DFT results

compound  space group  system  functional  heat of solution of Cu [eV]  heat of solution of Cu at saturation [eV]  change of volume by one atom of Cu [Å³]  excess of the heat at saturation over that from the element [eV]
Zr5C4  #166  Cu at infinite dilution  r2SCAN meta-GGA  1.31  1.48  8.2  0.16
ditungsten nitride  #194  Cu at infinite dilution  r2SCAN meta-GGA  0.87  0.87  -2.4  0.00